Crystal & System & Theory & Remark & Ir-C distance in the transition state (breaking bond) [Å] & Magnitude of the transition state's imaginary frequency (rigid slab) [cm-1] & Net Bader charge on the adsorbate in the transition state [e] & Zero-point correction to the forward barrier [eV] \\
\hline
reaction Ir(C2H4)2(acac)* → Ir(C2H4)(acac)* + C2H4* on Ir(100) & acac: acetylacetonate & rev-vdW-DF2 & it probably has a faster way to split & 2.31 & 149 & -0.29 & -0.04 \\